A two-dimensional (2D) nanosheet of TaS2 (bilayer, 180° twist, S on top of Ta) was studied in LDA (VWN), where its density of states within about 0.2 eV of the Fermi level equals 0.754 states/eV per atom.